{"compound": "O in-diffusion saddle point at the (111)-oriented Cu surface", "system": "the weakest-bound atom of a 5.9 O atoms/nm² adlayer (3 per cell), others kept on the surface, between its most stable site within 2.15 Å below the surface and that 2.15–4.3 Å deep", "method": "rev-vdW-DF2", "remark": "the saddle leads to a state with another adatom moved", "signed vertical distance of O above the clean slab's top atoms [Å]": -2.07, "minimum O–Cu interatomic distance [Å]": 1.79, "distance d_O–O to the nearest neighbouring O of the overlayer [Å]": 3.89, "O Bader charge [e]": -0.99}
{"compound": "TS for O hopping inward at the stepped Ir(211) face", "system": "the weakest-bound atom of a 15.1 O atoms/nm² adlayer (11 per cell), others kept on the surface, between its most stable site within 2.15 Å below the surface and that 2.15–4.3 Å deep", "method": "rev-vdW-DF2", "signed vertical distance of O above the clean slab's top atoms [Å]": -2.76, "minimum O–Ir interatomic distance [Å]": 1.96, "distance d_O–O to the nearest neighbouring O of the overlayer [Å]": 3.62, "O Bader charge [e]": -0.82}
{"compound": "subsurface interstitial O under the Pd(111) surface", "system": "the most weakly bound atom of an adsorbed layer of 10.1 O atoms/nm² (6 per cell), with the others left on the surface, most stable site 2.15 to 4.3 Å deep", "method": "rev-vdW-DF2", "signed vertical distance of O above the clean slab's top atoms [Å]": -3.70, "minimum O–Pd interatomic distance [Å]": 1.95, "distance d_O–O to the nearest neighbouring O of the overlayer [Å]": 5.38, "O Bader charge [e]": -0.70}
{"compound": "transition state of oxygen in-diffusion at the Si–Ti-terminated Ti5Si3(0001) surface", "system": "O coverage 2.1 atoms/nm², between the most stable subsurface sites at depths of up to 2.15 Å and 2.15–4.3 Å", "method": "rev-vdW-DF2", "signed vertical distance of O above the clean slab's top atoms [Å]": -2.65, "minimum O–Ti interatomic distance [Å]": 1.89, "O Bader charge [e]": -1.29}
{"compound": "sub-surface interstitial O below Co(0001) in its ferromagnetic state", "system": "O adlayer at 4.2 at./nm² (2 at./cell), most weakly held atom buried at its energetically preferred site 2.15–4.3 Å down, rest of the layer still on the surface", "method": "rev-vdW-DF2", "signed vertical distance of O above the clean slab's top atoms [Å]": -2.87, "minimum O–Co interatomic distance [Å]": 1.90, "distance d_O–O to the nearest neighbouring O of the overlayer [Å]": 4.41, "O Bader charge [e]": -1.06, "change in slab magnetic moment Δμ [Bohr magnetons]": 0.3}
{"compound": "TS for O hopping inward at the stepped Ru(10-15) face", "system": "14.8 oxygen adatoms per square nanometer (15 per cell), all left on the surface but the most weakly bound, which is between its best surface site and its best buried site no deeper than 2.15 Å", "method": "rev-vdW-DF2", "remark": "the highest saddle may be that of a move along the surface", "signed vertical distance of O above the clean slab's top atoms [Å]": 0.70, "minimum O–Ru interatomic distance [Å]": 1.84, "d(O–nearest O) [Å]": 2.24, "distance d_O–O to the nearest neighbouring O of the overlayer [Å]": 2.24, "O Bader charge [e]": -0.71}